α-cristobalite SiO2(101) with a single-silanol surface concentration of 4.9 × 10¹⁴ cm⁻², reaction O-Si(SiCl3)Cl2* + H2O + NH3 → O-Si(SiCl3)Cl(OH)* + NH3·HCl (co-reactant's ligand exchange; following O-H* + Si2Cl6 → O-Si(SiCl3)Cl2* + HCl; the grafted Si is bonded to one O of the surface; SiCl3 = trichlorosilyl), 1.63 nm² cell; transition-state theory on r2SCAN+rVV10 (remark: this method missed its lab check on barriers; the products lie above the transition state); log10 surface reaction rate constant (s⁻¹, from the adsorbed state, 100 °C) 9.8; log10 surface reaction rate constant (s⁻¹, from the adsorbed state, 200 °C) 10.3; log10 surface reaction rate constant (s⁻¹, from the adsorbed state, 300 °C) 10.7; log10 surface reaction rate constant (s⁻¹, from the adsorbed state, 400 °C) 10.9
β-Si3N4(10-10) with 4.5 NH2 and 4.5 NH per nm², etch step (*N)Si(OH)3 + H2O(g) + H2O(g) → *NH + H2O(g) + Si(OH)4(g) (H2O breaking the last Si-N back bond, with a second H2O as the proton's relay; once the site has reacted with 2 H2O; the site also has a dative bond to *NH2), 1.32 nm² cell; transition-state theory on HSE06-D3(BJ)//r2SCAN+rVV10 with a ωB97M-V cluster correction (remark: r2SCAN+rVV10 missed its lab check on barriers; a barrierless path may exist; a higher saddle may lie on the way; a lower path may exist); log10 of the elementary-step rate constant in s⁻¹ from the adsorbed state at T = 25 °C -8.5; log10 of the elementary-step rate constant in s⁻¹ from the adsorbed state at T = 250 °C 0.5; log10 of the elementary-step rate constant in s⁻¹ from the adsorbed state at T = 600 °C 5.2
Si(100)-(2×1), with one OH and one H on each dimer, and every OH on the same side of the row, reaction O-H* + O-SiH2(NEt2)* → (O)2SiH2* + HNEt2 (later ligand exchange; following O-H* + SiH2(NEt2)2 → O-SiH2(NEt2)* + HNEt2; the grafted Si is bonded to one O of the surface), 1.18 nm² cell; transition-state theory on HSE06-D3(BJ)//r2SCAN+rVV10 (remark: r2SCAN+rVV10 missed its lab check on barriers; may be largely strain); barrier-crossing rate constant at 100 °C expressed as log10(k/s⁻¹) 0.3; barrier-crossing rate constant at 200 °C expressed as log10(k/s⁻¹) 2.8; barrier-crossing rate constant at 300 °C expressed as log10(k/s⁻¹) 4.5; barrier-crossing rate constant at 400 °C expressed as log10(k/s⁻¹) 5.7
otherwise clean germanium (001)-(2×1) surface, reaction Si2H5* → SiH2* + SiH3* (decomposition of an adsorbed fragment; the group's SiH3 moves to a surface Ge atom that is bonded to its site, and its Si atom bonds to a surface Ge atom that is bonded to its site) at neighbouring atoms of two dimers in one row (Ge-Si2H5 and Ge-H), 2.56 nm² cell; transition-state theory on RPBE//r2SCAN+rVV10 (remark: r2SCAN+rVV10 missed its lab check on barriers; a state with two lone dangling bonds may have a lower, spin-polarized form); decadic logarithm of the kinetic constant for passing over the barrier, k in s⁻¹, at 300 °C 7.3; decadic logarithm of the kinetic constant for passing over the barrier, k in s⁻¹, at 400 °C 8.1; decadic logarithm of the kinetic constant for passing over the barrier, k in s⁻¹, at 500 °C 8.8